Simulation summary

Formula, Functional, Remark, Result
a-SiAsSbTe (atomic ratio Si:As:Sb:Te = 9:31:17:43), a learned potential, -, mass density ρ_m 5.267 g/cc; atom density 31.31 atoms/nm³; ⟨r⟩ 2.863
amorphous La54Al26Si11Ti9 oxide, a learned potential, -, mass density ρ_m 4.952 g/cc; atom density 67.41 atoms/nm³; average cation coordination number 5.833
amorphous La56Zr25Al19 oxide, DFT (r2SCAN), a learned potential made the glass, static dielectric constant ε_0 21.7
a-AsSeS (atomic ratio As:Se:S = 46:34:20), r2SCAN with HSE06's shift, a learned potential made the glass, refractive index at a wavelength of 1550 nm 2.814
amorphous La80Zr20 oxynitride with 14% N, DFT (r2SCAN), a learned potential made the glass, static dielectric constant ε_0 25.6
amorphous Si22Ge19As7Se52, DFT (r2SCAN), a learned potential made the glass, static dielectric constant ε_0 10.3
a-Si20.5B15.4O64.1, r2SCAN+rVV10, a learned potential made the glass, material density 2.032 g/cc; Young's modulus (Y) 43.5 GPa; average cation coordination number 3.56; average distance between bonded atoms 1.527 Å; per-atom formation energy -2.79 eV atom⁻¹
amorphous Bi65Pb35 oxide, r2SCAN with HSE06's shift, a learned potential made the glass, calculated optical band gap E_g from the Tauc plot 2.79 eV; refractive index at a wavelength of 633 nm 2.373
amorphous Zn53In47 oxide, r2SCAN with HSE06's shift, a learned potential made the glass, refractive index at a wavelength of 633 nm 2.167
a-GeTeS (atomic ratio Ge:Te:S = 47:20:33), r2SCAN with HSE06's shift, a learned potential made the glass, refractive index at a wavelength of 1550 nm 3.718
a-Si23.3Al6Y6O64.7, DFT (r2SCAN), a learned potential made the glass, static dielectric constant ε_0 6.31
amorphous In82Zn11Ge7 oxide, r2SCAN with HSE06's shift, a learned potential made the glass, refractive index at a wavelength of 633 nm 2.141
a-GeTeSe (atomic ratio Ge:Te:Se = 7:55:38), r2SCAN with HSE06's shift, a learned potential made the glass, refractive index at a wavelength of 1550 nm 4.293
a-Si5As2Te3, r2SCAN with HSE06's shift, a learned potential made the glass, refractive index at a wavelength of 1550 nm 3.421
a-AsSbSeS (atomic ratio As:Sb:Se:S = 24:38:33:5), DFT (r2SCAN), a learned potential made the glass, static dielectric constant ε_0 24.4
a-GeAsTeS (atomic ratio Ge:As:Te:S = 18:41:34.4:6.6), hybrid DFT (HSE06), a learned potential made the glass, calculated E_g (without band tails) 1.47 eV
amorphous As38Se62, r2SCAN with HSE06's shift, a learned potential made the glass, refractive index at a wavelength of 1550 nm 2.862
a-Hf8.9Ta8.9La7.3Te7.9O66.9, DFT (r2SCAN), a learned potential made the glass, static dielectric constant ε_0 18.4
amorphous Si29Sb22Te49, r2SCAN+rVV10, a learned potential made the glass, material density 4.829 g/cc; Young's modulus (Y) 22.5 GPa; ⟨CN⟩ 2.85; average distance between bonded atoms 2.632 Å; per-atom formation energy 0.0427 eV atom⁻¹
"a-Al–Hf–O–N (28.9 at.% Al, 12.4 at.% Hf, 39.9 at.% O and 18.8 at.% N)", r2SCAN+rVV10, a learned potential made the glass, material density 5.672 g/cc; Young's modulus (Y) 175 GPa; average cation coordination number 4.87; average distance between bonded atoms 1.948 Å; per-atom formation energy -2.72 eV atom⁻¹
a-GeSiS (atomic ratio Ge:Si:S = 13:20:67), hybrid DFT (HSE06), a learned potential made the glass, calculated E_g (without band tails) 3.36 eV
"a-Si–Sr–O–N (32.5 at.% Si, 10.8 at.% Sr, 18.7 at.% O and 38 at.% N)", r2SCAN with HSE06's shift, a learned potential made the glass, calculated optical band gap E_g from the Tauc plot 4.55 eV; refractive index at a wavelength of 633 nm 1.875
amorphous Zr36Hf26Nb23Al15 oxide, DFT (r2SCAN), a learned potential made the glass, static dielectric constant ε_0 19.0
a-FeCoZr (atomic ratio Fe:Co:Zr = 54:34:12), DFT (r2SCAN), a learned potential made the glass, material density 7.879 g/cc; ⟨CN⟩ 12.7; average distance between bonded atoms 2.638 Å; per-atom formation energy 0.0224 eV atom⁻¹
"a-Si–B–Mg–O–N (26.9 at.% Si, 6.1 at.% B, 5.4 at.% Mg, 48 at.% O and 13.6 at.% N)", r2SCAN with HSE06's shift, a learned potential made the glass, calculated optical band gap E_g from the Tauc plot 5.84 eV; refractive index at a wavelength of 633 nm 1.612
a-Ta18.7Al5.7Zr5.7Ba1.6O68.3, r2SCAN+rVV10, a learned potential made the glass, material density 6.605 g/cc; Young's modulus (Y) 99.3 GPa; average cation coordination number 5.71; average distance between bonded atoms 2.039 Å; per-atom formation energy -3.18 eV atom⁻¹
"a-La–O–N (42.6 at.% La, 44.2 at.% O and 13.2 at.% N)", DFT (r2SCAN), a learned potential made the glass, static dielectric constant ε_0 28.4
a-Ta25.1Al4.8O70.1, DFT (r2SCAN), a learned potential made the glass, static dielectric constant ε_0 15.8
"a-Si–Sr–O–N (22.3 at.% Si, 21.4 at.% Sr, 37.2 at.% O and 19.2 at.% N)", hybrid DFT (HSE06), a learned potential made the glass, calculated E_g (with band tails) 3.61 eV
amorphous Si55Al32La13 oxynitride with 28% N, r2SCAN with HSE06's shift, a learned potential made the glass, refractive index at a wavelength of 633 nm 1.787
amorphous Zr86Ti14 oxide, r2SCAN+rVV10, a learned potential made the glass, material density 5.191 g/cc; Young's modulus (Y) 137 GPa; average cation coordination number 6.36; average distance between bonded atoms 2.105 Å; per-atom formation energy -3.61 eV atom⁻¹
a-GePSeS (atomic ratio Ge:P:Se:S = 39:12:27:22), r2SCAN+rVV10, a learned potential made the glass, material density 3.939 g/cc; Young's modulus (Y) 31.2 GPa; ⟨CN⟩ 2.91; average distance between bonded atoms 2.364 Å; per-atom formation energy -0.126 eV atom⁻¹